DFT results

When orthorhombic SrNiIn<sub>3</sub> [Pnma] is calculated with DFT-r2SCAN, the mean atoms-in-molecules (AIM) basin volume for Sr is 20.5 Å³, the mean atoms-in-molecules (AIM) basin volume for Ni is 17.5 Å³ and the mean atoms-in-molecules (AIM) basin volume for In is 26.6 Å³.
We ran DFT-r2SCAN on orthorhombic BaPd<sub>2</sub>In [Pmmn] and found that its interband part of Im ε(ω) at a photon energy of 3 eV is 7.1 and its interband part of Im ε(ω) at a photon energy of 5 eV is 4.0.